Computed values

Task: estimate the PBE+U result for Sr3TlMnO6 (space group C2/c, No. 15).
Answer: magnetic moment per atom 0.36 Bohr magnetons per atom

Task: estimate the PBE result for a sheet of Bi4S3Se3.
Answer: cell length a 4.116 Å, lattice parameter b 7.121 Å, avg. NN distance rNN 2.826 Å and distance between the outermost atomic planes 7.115 Å

Task: estimate the rigid-ion Morse (force field) result for SnGeO4 (space group I-4m2, No. 119) (under uniaxial strain of -1.2% in the [001] direction).
Answer: strain energy per atom 0.929 meV atom⁻¹ and uniaxial stress (tension positive) -2.150 GPa

Task: estimate the SevenNet-0 (machine-learned potential) result for KAuH2O2 (space group Pm, No. 6).
Answer: bulk modulus B0 31 GPa

Task: estimate the PBE result for Sn2CdSeTe2 (space group P3m1, No. 156).
Answer: stiffness matrix element C44 20.28 GPa, νH 0.317, longitudinal sound speed in the polycrystalline material 3.220 km/s, transverse elastic wave velocity in the polycrystal 1.668 km/s and Debye temperature (elastic) 178.8 K

Q: What does PBE+D3(BJ) give for WMoS4 (space group P-6m2, No. 187) (+2.4% equibiaxial strain in (0001)) (remark: without LO-TO splitting)?
A: The top zone-centre optical mode is 456 cm⁻¹.

Task: estimate the WC result for PtPd2 (space group Fmmm) (remark: doubtful).
Answer: DOS within ~0.4 eV of EF 1.560 states/eV per atom

Q: What does r²SCAN+D3(BJ)-ATM give for Ge3Si3N8 (space group Cc, No. 9) (ε_biax = +2% in the (100) plane, all other strains zero)?
A: The computed min. direct gap is 3.306 eV.

Task: estimate the PBEsol result for Pb2ZrSnO6 (space group P4/mmm, No. 123) (remark: without LO-TO splitting).
Answer: top zone-centre optical mode 751 cm⁻¹

Q: What does LDA give for W2Mo2Se3Te5 (space group P3m1, No. 156) (uniaxial strain ∥ [0001]: +2%, transverse dimensions constant)?
A: The hole effective mass mh* harmonically averaged over directions is 0.735 m_e.

Task: estimate the MACE-MPA-0 (machine-learned potential) result for La8O8STe3 (space group P4/mmm) (remark: without LO-TO splitting).
Answer: top zone-centre optical mode 533 cm⁻¹

Q: What does PBEsol give for InCuO (space group Cmme, No. 67) (pressurized to 15 GPa)?
A: The cell length a is 5.925 Å, the lattice parameter b is 8.823 Å, the lattice constant c is 3.042 Å, the mass density is 8.116 g/cm^3 and the avg. NN distance rNN is 1.977 Å.

Task: estimate the PW91 result for Hg2SSe (space group R-3m, No. 166).
Answer: DOS within ~0.2 eV of EF 0.487 states/eV per atom and mean Fermi speed 5.427 10⁵ m/s

Task: estimate the GW (G₀W₀@PBE) result for Na2CuBr3 (space group P-3m1).
Answer: computed min. direct gap 2.892 eV

Task: estimate the PBE result for SiC (space group Pmm2, No. 25) (+2.4% equibiaxial strain in (010)).
Answer: DOS within ~0.2 eV of EF 0.150 states/eV per atom and average in-plane stress (σxx + σyy)/2 (tensile > 0) 8.257 GPa

Task: estimate the LDA result for ZrVN2 (space group P4/mmm, No. 123) (remark: doubtful).
Answer: spin polarization around the Fermi energy 14.12 % and largest atomic spin magnetic moment 0.298 μB